First-principles data

r²SCAN run on Pt₂ZrScLa₂ (Ibam) finished: imaginary part of the dielectric constant due to interband transitions at 3 eV = 9.0, imaginary part of the dielectric constant due to interband transitions at 5 eV = 10
r²SCAN run on Sn₂Sc₆Si (P6̄2m) finished: imaginary part of the dielectric constant due to interband transitions at 3 eV = 11, imaginary part of the dielectric constant due to interband transitions at 5 eV = 8.6
r²SCAN run on In₂Y₆C (Fm3̄m) finished: imaginary part of the dielectric constant due to interband transitions at 3 eV = 10, imaginary part of the dielectric constant due to interband transitions at 5 eV = 8.8
r²SCAN run on ZnIrGe₂ (Cmcm) finished: imaginary part of the dielectric constant due to interband transitions at 0.5 eV = 20, imaginary part of the dielectric constant due to interband transitions at 0.75 eV = 16, imaginary part of the dielectric constant due to interband transitions at 1 eV = 23, imaginary part of the dielectric constant due to interband transitions at 1.25 eV = 24, imaginary part of the dielectric constant due to interband transitions at 1.5 eV = 17, imaginary part of the dielectric constant due to interband transitions at 2 eV = 19
r²SCAN run on AgMgLa₂ (P4/mmm) finished: imaginary part of the dielectric constant due to interband transitions at 0.5 eV = 66, imaginary part of the dielectric constant due to interband transitions at 0.75 eV = 43, imaginary part of the dielectric constant due to interband transitions at 1 eV = 24, imaginary part of the dielectric constant due to interband transitions at 1.25 eV = 23, imaginary part of the dielectric constant due to interband transitions at 1.5 eV = 22, imaginary part of the dielectric constant due to interband transitions at 2 eV = 14
r²SCAN run on Ni₈Sc₃Y (P3m1) finished: imaginary part of the dielectric constant due to interband transitions at 0.5 eV = 109, imaginary part of the dielectric constant due to interband transitions at 0.75 eV = 73, imaginary part of the dielectric constant due to interband transitions at 1 eV = 44, imaginary part of the dielectric constant due to interband transitions at 1.25 eV = 39, imaginary part of the dielectric constant due to interband transitions at 1.5 eV = 33, imaginary part of the dielectric constant due to interband transitions at 2 eV = 25
r²SCAN run on L21 AlTiPd₂ finished: imaginary part of the dielectric constant due to interband transitions at 0.5 eV = 38, imaginary part of the dielectric constant due to interband transitions at 0.75 eV = 44, imaginary part of the dielectric constant due to interband transitions at 1 eV = 30, imaginary part of the dielectric constant due to interband transitions at 1.25 eV = 20, imaginary part of the dielectric constant due to interband transitions at 1.5 eV = 21, imaginary part of the dielectric constant due to interband transitions at 2 eV = 14
r²SCAN run on NiP3 (Im-3) finished: imaginary part of the dielectric constant due to interband transitions at 3 eV = 20, imaginary part of the dielectric constant due to interband transitions at 5 eV = 12
r²SCAN run on Rh2Cu (P-3m1) finished: imaginary part of the dielectric constant due to interband transitions at 0.5 eV = 169, imaginary part of the dielectric constant due to interband transitions at 0.75 eV = 124, imaginary part of the dielectric constant due to interband transitions at 1 eV = 70, imaginary part of the dielectric constant due to interband transitions at 1.25 eV = 43, imaginary part of the dielectric constant due to interband transitions at 1.5 eV = 35, imaginary part of the dielectric constant due to interband transitions at 2 eV = 23
r²SCAN run on NiCo₄ (I4/m) finished: imaginary part of the dielectric constant due to interband transitions at 3 eV = 19, imaginary part of the dielectric constant due to interband transitions at 5 eV = 3.9
r²SCAN run on TiAuZn (P-62m) finished: imaginary part of the dielectric constant due to interband transitions at 0.5 eV = 35, imaginary part of the dielectric constant due to interband transitions at 0.75 eV = 33, imaginary part of the dielectric constant due to interband transitions at 1 eV = 40, imaginary part of the dielectric constant due to interband transitions at 1.25 eV = 41, imaginary part of the dielectric constant due to interband transitions at 1.5 eV = 37, imaginary part of the dielectric constant due to interband transitions at 2 eV = 25
r²SCAN run on AuY₂Si₃ (Fmmm) finished: imaginary part of the dielectric constant due to interband transitions at 0.5 eV = 40, imaginary part of the dielectric constant due to interband transitions at 0.75 eV = 24, imaginary part of the dielectric constant due to interband transitions at 1 eV = 19, imaginary part of the dielectric constant due to interband transitions at 1.25 eV = 20, imaginary part of the dielectric constant due to interband transitions at 1.5 eV = 17, imaginary part of the dielectric constant due to interband transitions at 2 eV = 23
r²SCAN run on Al₄AuCoY₂ (Amm2) finished: imaginary part of the dielectric constant due to interband transitions at 3 eV = 12, imaginary part of the dielectric constant due to interband transitions at 5 eV = 8.9
r²SCAN run on TiMo7 (R-3m) finished: imaginary part of the dielectric constant due to interband transitions at 0.5 eV = 88, imaginary part of the dielectric constant due to interband transitions at 0.75 eV = 44, imaginary part of the dielectric constant due to interband transitions at 1 eV = 35, imaginary part of the dielectric constant due to interband transitions at 1.25 eV = 38, imaginary part of the dielectric constant due to interband transitions at 1.5 eV = 37, imaginary part of the dielectric constant due to interband transitions at 2 eV = 30
r²SCAN run on Pt₂NiCa₂ (Immm) finished: imaginary part of the dielectric constant due to interband transitions at 0.5 eV = 79, imaginary part of the dielectric constant due to interband transitions at 0.75 eV = 35, imaginary part of the dielectric constant due to interband transitions at 1 eV = 23, imaginary part of the dielectric constant due to interband transitions at 1.25 eV = 16, imaginary part of the dielectric constant due to interband transitions at 1.5 eV = 14, imaginary part of the dielectric constant due to interband transitions at 2 eV = 14
r²SCAN run on Ga₄Au₃Sr₂Sb (P4̄m2) finished: imaginary part of the dielectric constant due to interband transitions at 3 eV = 13, imaginary part of the dielectric constant due to interband transitions at 5 eV = 4.8
r2SCAN+rVV10 run on Ga₂GeTe₄ (I4̄2m) finished: imaginary part of the dielectric constant due to interband transitions at 3 eV = 12, imaginary part of the dielectric constant due to interband transitions at 5 eV = 10
r2SCAN+rVV10 run on ikunolite (Bi₄S₃) finished: imaginary part of the dielectric constant due to interband transitions at 0.5 eV = 19, imaginary part of the dielectric constant due to interband transitions at 0.75 eV = 18, imaginary part of the dielectric constant due to interband transitions at 1 eV = 16, imaginary part of the dielectric constant due to interband transitions at 1.25 eV = 14, imaginary part of the dielectric constant due to interband transitions at 1.5 eV = 13, imaginary part of the dielectric constant due to interband transitions at 2 eV = 11
r²SCAN run on Al₅GaRu₆ (Immm) finished: imaginary part of the dielectric constant due to interband transitions at 0.5 eV = 28, imaginary part of the dielectric constant due to interband transitions at 0.75 eV = 8.4, imaginary part of the dielectric constant due to interband transitions at 1 eV = 4.0, imaginary part of the dielectric constant due to interband transitions at 1.25 eV = 2.3, imaginary part of the dielectric constant due to interband transitions at 1.5 eV = 1.4, imaginary part of the dielectric constant due to interband transitions at 2 eV = 2.3
r²SCAN run on Ga₅Pt₂Ba (Immm) finished: imaginary part of the dielectric constant due to interband transitions at 3 eV = 11, imaginary part of the dielectric constant due to interband transitions at 5 eV = 7.3
r²SCAN run on CaCuAgSn2 (I-4m2) finished: imaginary part of the dielectric constant due to interband transitions at 0.5 eV = 24, imaginary part of the dielectric constant due to interband transitions at 0.75 eV = 18, imaginary part of the dielectric constant due to interband transitions at 1 eV = 13, imaginary part of the dielectric constant due to interband transitions at 1.25 eV = 10, imaginary part of the dielectric constant due to interband transitions at 1.5 eV = 8.9, imaginary part of the dielectric constant due to interband transitions at 2 eV = 12
r²SCAN run on ZnHf₄P (I422) finished: imaginary part of the dielectric constant due to interband transitions at 3 eV = 14, imaginary part of the dielectric constant due to interband transitions at 5 eV = 9.2
r²SCAN run on Os₂LaSi₂ (I4/mmm) finished: imaginary part of the dielectric constant due to interband transitions at 0.5 eV = 35, imaginary part of the dielectric constant due to interband transitions at 0.75 eV = 33, imaginary part of the dielectric constant due to interband transitions at 1 eV = 22, imaginary part of the dielectric constant due to interband transitions at 1.25 eV = 12, imaginary part of the dielectric constant due to interband transitions at 1.5 eV = 11, imaginary part of the dielectric constant due to interband transitions at 2 eV = 8.9
r²SCAN run on CuPd₂Ca₂ (Fdd2) finished: imaginary part of the dielectric constant due to interband transitions at 3 eV = 8.3, imaginary part of the dielectric constant due to interband transitions at 5 eV = 5.1